First-principles data

| Compound | Symmetry | Case | Theory | Remark | Result |
|---|---|---|---|---|---|
| a-Al2O3 with an OH site density of 7.2 sites/nm² | - | reaction OH* + Hacac → acac* + H2O (Hacac = acetylacetone (enol)), 1.11 nm² of surface per supercell | ωB97M-V//r2SCAN+rVV10 | r2SCAN+rVV10 missed its lab check on barriers; one patch of a glass that a learned potential made; the slab has a lower form | reaction barrier from the adsorbed state 0.58 eV; apparent barrier (transition state vs. separated reactants) -0.92 eV |
| the aqueous equilibrium [In(C2H3O2)(H2O)5]²⁺ ⇌ [In(C2H3O2)(OH)(H2O)4]⁺ + H⁺ | - | ligand, in any protonation state: acetate | DLPNO-CCSD(T)/CBS//B3LYP-D4 plus ωB97M-V/SMD solvation with no outer waters and a literature proton hydration energy | the same calculation in ωB97M-V/SMD missed its lab check; the method's mean absolute error on like measurements is 4.4 log units | negative base-10 logarithm of the acid dissociation constant at 25 °C 1.5 |
| copper | #225 | (7 7 -1) surface, unreconstructed (110) vicinal | LDA on rescaled PBEsol geometries | not checked against measurements | workfunction 4.79 eV |
| Ca4In2N | I41/amd | r2SCAN structure | LAK | - | ρ₀λ product along a (constant mean free path approximation) 26.8 ×10⁻¹⁶ Ω m²; ρ₀λ product along c (constant mean free path approximation) 123 ×10⁻¹⁶ Ω m²; ρ×λ figure of merit (constant mean free path, from the isotropic average of the conductivity tensor) 36.2 ×10⁻¹⁶ Ω m² |
| elementary step SiBrCl2* + * → SiBrCl* + Cl* on tetragonal WSi2(112) with Si termination | - | - | harmonic transition-state theory on optB88-vdW//rev-vdW-DF2 | the same calculation in rev-vdW-DF2 missed its lab check on barriers | 200 °C forward rate constant, log10(k/s⁻¹) 9.3; 300 °C forward rate constant, log10(k/s⁻¹) 9.8; 400 °C forward rate constant, log10(k/s⁻¹) 10.2; log₁₀(k_−1/s⁻¹), reverse step, per site with θ = 1 for each reacting adsorbate, T = 300 °C 6.6 |
| the reaction CF3* → CF2* + F* on W(110) | - | - | rev-vdW-DF2 | this method missed its lab check; further bonds break past the saddle | ETS − EIS, with the adsorbed reactant as initial state 0.03 eV |
| amorphous In-Ga-Zn oxide (In:Ga:Zn = 2:3:1) | - | Ga atom (bonded to 4 O; 3.32 Å from the defect) at interstitial H (charge +1; as a hydroxyl; nearest metals In at 2.7 Å, In at 2.8 Å, In at 2.9 Å, In at 2.9 Å and In at 3.0 Å) | r2SCAN | not checked against measurements; a learned potential made the glass; without the cell's charged background, about 0.2 eV higher per unit of positive charge; with the core hole its sign may differ | Ga 1s BE shift (initial state only) vs. mean Ga BE of the defect-free film -0.03 eV; defect-induced initial-state shift in the Ga 1s binding energy of the same atom 0.09 eV |
| reaction Ru(Me-amd)* → Ru(CH3NC(CH2)NCH3)* + H* on Ru(10-11) | - | Me-amd: N,N'-dimethylacetamidinate | RPBE//rev-vdW-DF2 | - | ETS − EIS, with the adsorbed reactant as initial state 0.39 eV |
| Ru(0001)/β-Si3N4(0001) CSL heterointerface containing Zr | - | solute on the most compressed Ru site, one per 1.58 nm², 25:3 cell match, 30° rotation, Si3N4 strain 2.6% and 2.6% | r2SCAN | not checked against measurements; an idealized interface, with no sites tried inside the Si3N4 | dopant or impurity segregation energy, bulk Ru substitutional site as zero (negative if trapped) -0.92 eV |
| reaction of aqueous HF with Si(GeH3)3-H (a cluster model of SiGe) that breaks the Si-H bond | - | microsolvated by 3 extra waters, 1 mol/L etchant, associative route | PBE0-D3(BJ)/SMD//B3LYP-D4 | this method missed its lab check; in ωB97M-V/SMD it lies below a neighboring minimum, so is no barrier from that side | free energy of TS1 with respect to the isolated reactants at 25 °C (Si–F formation with 2 H transfers) 78.4 kJ/mol |
| RhSi | P213 | free-standing 1.06 nm diameter [100] nanowire, 32 atoms per repeat, as Rh16Si16 | PBEsol on rescaled r2SCAN geometries | - | N(EF) 0.320 states/(eV atom) |
| amorphous Si3N4 with one added Y atom | - | mean of per-cell minimum-energy sites | PBEsol on r2SCAN geometries | not checked against measurements; a learned potential made the glass; the guest binds to a flaw of the glass in some cells | (3+/1+) transition level above the valence band 0.66 eV |